According to r2SCAN+rVV10, tetragonal TiAl$_3$ (112) on a tetragonal Pd$_4$Se (001) substrate has a work of separation of 4.39 J/m², a shortest distance across of 2.40 Å and a contact potential of -0.60 eV.

According to r2SCAN+rVV10, tetragonal HgCdTe$_2$ (001) [zincblende (100)] on a tetragonal CdZnTe$_2$ (001) [zincblende (100)] substrate, lattice match 2 has a work of separation of 1.50 J/m², a shortest distance across of 2.65 Å and an interface dipole of -0.05 eV.

At the HSE level, tetragonal CuAlS$_2$ (110) on a cubic Si (110) substrate, lattice match 2 (remark: not checked against measurements) shows a valence offset (film less substrate) of -1.19 eV and a conduction offset (film less substrate) of 0.81 eV.

At the r²SCAN level, TiNi2Ga on AlGaAs2(001) shows an interface energy of 0.91 J/m².

According to r2SCAN+rVV10, cubic AlSb (110) on a tetragonal MgF$_2$ (110) substrate has a work of separation of 0.34 J/m², a shortest distance across of 1.90 Å and an interface dipole of 0.49 eV.

At the r2SCAN+rVV10 level, Ir(111) on NiGe(111) (MnP structure) (remark: this method failed its lab check) shows a work of separation of 3.65 J/m², a work of adhesion (at most twice the metal's surface energy) of 3.65 J/m² and a contact angle of 75 degrees.

At the r2SCAN+rVV10 level, hexagonal Zn (0001) on a cubic LaAlO$_3$ (110) substrate shows a shortest distance across of 2.04 Å and an interface dipole of 0.94 eV.

At the r2SCAN with HSE06 band edges level, CdZnTe$_2$ (110) with a Cu overlayer (remark: this method failed a lab check: a barrier's change between two contacts on one III–V crystal; this method failed a lab check: a barrier's change between two nitrides or other such compounds on Si or Ge) shows an electron barrier of 0.50 eV and a hole barrier of 0.98 eV.

According to r2SCAN with hybrid band edges, the GaN–Hf$_{0.4}$Ge$_{0.6}$O$_2$ interface (remark: a learned potential made the glass) has a hole barrier of 1.485 eV.

According to r2SCAN+rVV10, I4/mmm In(101) on P63/mmc Cr2AlC(0001) has a work of separation of 3.06 J/m², a shortest distance across of 2.58 Å and a contact potential of -0.74 eV.

At the r2SCAN+rVV10 level, cubic TiIr$_3$ (100) on a hexagonal PtSn (10$\bar{1}$0) substrate shows a work of separation of 3.10 J/m², a shortest distance across of 2.59 Å and a contact potential of 0.61 eV.

At the r2SCAN+rVV10 level, the 1L-antimonene/VN (100) interface shows a unrelaxed work of separation of 0.551 J/m², a spacing of 3.011 Å, a work function of the contact of 3.783 eV and a change of vacuum level on adding the sheet of 0.116 eV.

According to r2SCAN+rVV10 with HSE06 band edges, tetragonal SnO (001) on a cubic LiAlSi (100) substrate has a valence offset (film less substrate) of -0.07 eV and a conduction offset (film less substrate) of -0.29 eV.

At the r2SCAN+rVV10 level, the interface between Ir (001) and Ni$_2$B (112) shows a work of separation of 4.89 J/m², a work of adhesion (at most twice the metal's surface energy) of 4.89 J/m², a contact angle of 68 degrees and a spacing of 1.36 Å.

At the r2SCAN+rVV10 level, SiO$_2$ (001) (P4$_1$2$_1$2) on a W (100) (Im$\bar{3}$m) substrate (remark: an idealized interface; this method failed its lab check) shows an inverse interface capacitance with relaxed ions of -2.3 m²/F and an added equivalent oxide thickness with relaxed ions of -0.8 Å.

At the r²SCAN level, largely disordered Ba3Nb on amorphous HfO2 with 4.5 O/nm² between them (remark: a learned potential made the glass) shows a work function of the parted electrode of 2.651 eV.